With MACE-MPA-0 (machine-learned potential), we obtain for tetragonal BaBe2P2 (space group I4/mmm, No. 139) a volume of 18.5 Å³/atom.
Calculations on Zr2SnS5Se (space group P3m1) with rVV10 yield a volume of 23.7 Å³/atom.